Simulation summary

WYBa₂O₆ (R3̄m) by HSE -> highest W on-site moment magnitude within atom-centered spheres 0.41 μB
TiH2Cl3 (P63/mmc) by HSE -> highest Ti on-site moment magnitude within atom-centered spheres 0.72 μB
Sr2PaH8 (Immm) by HSE -> highest Pa on-site moment magnitude within atom-centered spheres 0.77 μB
CoCsHP₃O₁₀ (C2) by HSE -> highest Co on-site moment magnitude within atom-centered spheres 3.19 μB